| Crystal | Symmetry | Theory | ε″ (interband, 0.5 eV) | ε″ (interband, 0.75 eV) | ε″ (interband, 1 eV) | ε″ (interband, 1.25 eV) | ε″ (interband, 1.5 eV) | ε″ (interband, 2 eV) |
|---|---|---|---|---|---|---|---|---|
| Cu2Zn8Al | C2/m | r²SCAN | 172 | 66 | 43 | 29 | 25 | 15 |